Simulation summary

Q: What does r2SCAN with a full core hole give for an O atom (neighbours Ga at 1.86 Å (which has 4 O), Zn at 1.95 Å (4 O), In at 2.10 Å (5 O)) in amorphous InGaZnO₄ (defect-free, quenched sample 1, 1 eV broadening, energy scale calibrated to ZnO's measured peak) (remark: not checked against measurements; a learned potential made the glass)?
A: The maximum cross-section σ_max of the 1st of 3 O K-edge absorption peaks is 0.87 Mb, the cross section at the 2nd of 3 maxima in the O K-edge NEXAFS is 0.72 Mb and the O K-edge absorption cross section at the 3rd of 3 peaks is 0.68 Mb.